Calculated properties

Ru (space group Fm-3m), strained along the (111) plane normal, no lateral cell relaxation by DFT (r2SCAN) (remark: run without spin, though a magnetic state lies lower at the highest stress; past the first instability in r2SCAN) -> distance between the Ru-Ru neighbours that the load stretches most (at 6% tensile strain) 2.784 Å, distance between the Ru-Ru neighbours that the load stretches most (at 9% tensile strain) 2.839 Å, distance between the Ru-Ru neighbours that the load stretches most (at 12% tensile strain) 2.894 Å, distance between the Ru-Ru neighbours that the load stretches most (at 15% tensile strain) 2.950 Å, distance between the Ru-Ru neighbours that the load stretches most (at 18% tensile strain) 3.006 Å, distance between the Ru-Ru neighbours that the load stretches most (at 21% tensile strain) 3.062 Å